Computed values

[r2SCAN+U+rVV10] K3CoBr5 (No. 62): density = 3.35 g/cm³, energy above competing phases = 5 meV/atom
[r²SCAN] K2Cu2Te5 (No. 63): density = 5.20 g/cm³, energy above competing phases = 14 meV/atom, cohesive energy = 2.83 eV/atom, states at Fermi level = 0.06 per eV per atom
[r²SCAN] C14 TaFe2: density = 12.00 g/cm³, energy above competing phases = -9 meV/atom, cohesive energy = 5.85 eV/atom, states at Fermi level = 0.84 per eV per atom
[r²SCAN] K3OBr (Pm-3m): density = 2.53 g/cm³, energy above competing phases = 2 meV/atom, cohesive energy = 2.85 eV/atom